Task: estimate the r²SCAN result for SrAu2Ga (Pnma).
Answer: n(Au 5d) per atom summed over filled states 9.7, band center ε_5d − EF of occupied Au states -4.89 eV, n(Ga 4s) per atom summed over filled states 1.5, band center ε_4s − EF of occupied Ga states -6.63 eV, n(Ga 4p) per atom summed over filled states 2.8 and band center ε_4p − EF of occupied Ga states -3.05 eV

Task: estimate the r²SCAN result for C32H30N4O4 (P-1, No. 2).
Answer: r2SCAN gap without SOC 3.55 eV

Q: What does r²SCAN give for NaEu(SO4)2 (P2_1/m, No. 11)?
A: The electron density-of-states effective mass is 13 m_e, the NC (300 K) is 1.2e+21 cm^-3, the ΔE to next CB (same spin) is 0.00 eV, the E_CBM(opposite spin) − E_CBM is 3.98 eV, the effective mass of holes is 7.4 m_e and the hole density-of-states effective mass is 8.4 m_e.

Task: estimate the r²SCAN result for LiGdNiGe (F-43m, No. 216).
Answer: formation energy from the elements -0.53 eV atom⁻¹

Q: What does HSE give for Ag3IrCl2F6 (C2/m)?
A: The calculated VBM–CBM gap is 0.38 eV.

Q: What does r²SCAN give for La2MoC2 (P4_2/mnm, No. 136)?
A: The average net Bader charge per La atom is 1.24 e, the average net Bader charge per Mo atom is 0.85 e and the average net Bader charge per C atom is -1.66 e.

Q: What does HSE give for Cs3Hg2NiF9 (P-3m1, No. 164)?
A: The largest sphere-integrated Ni moment magnitude is 1.76 μ_B.

Q: What does HSE give for AlTiO3 (P1, No. 1)?
A: The calculated smallest direct gap is 2.34 eV.